{"compound": "orthorhombic Au6 Ce1 Ge6 Sr2", "space_group": "Fmmm", "method": "r²SCAN", "volume [A^3/atom]": 21}
{"compound": "Li2O", "space_group": "Pnma", "system": "Ir substituting for Li (3-fold site), 6.25% Ir", "method": "r²SCAN", "a [Å]": 5.205, "lattice parameter b [Å]": 3.056, "cell length c [Å]": 6.355, "⟨d⟩ from the doped site to its 3 NNs [Å]": 2.126, "relative change in mean atomic volume [%]": 10.20}
{"compound": "tetragonal Ag1 Au1 In1", "space_group": "I4mm", "system": "(110)-oriented surface, film 7.6 angstroms in thickness", "method": "MVS", "E_vac − EF [eV]": 4.4}
{"compound": "tetragonal Ba1 Ga1 Pt1 Sn2", "space_group": "I4mm", "system": "Sb(Sn), x_Sb = 10%", "method": "HSE", "N(E) within ~0.4 eV of EF [states/eV per atom]": 0.270}
{"compound": "tetragonal Ag1 V2 Zr3", "space_group": "P4/mmm", "method": "HISS", "calculated band gap [eV]": 0.0}
{"compound": "tetragonal La2 Mg1 Pt3 Sn4", "space_group": "P-4m2", "system": "V(La)^{0}, 30 atoms/cell", "method": "r²SCAN", "mean outward displacement of first-shell atoms from the defect site [Å]": -0.009, "greatest distance moved by any host atom [Å]": 0.117}
{"compound": "cubic Br6 Cs2 Tc1", "space_group": "Fm-3m", "system": "(110)-oriented surface, film 3.7 angstroms in thickness", "method": "optB88-vdW", "E_vac − EF [eV]": 5.4}
{"compound": "Cr2Pt6B", "space_group": "Fm-3m", "method": "optB86b-vdW+SOC", "total magnetic moment per atom [μ_B/atom]": 0.8}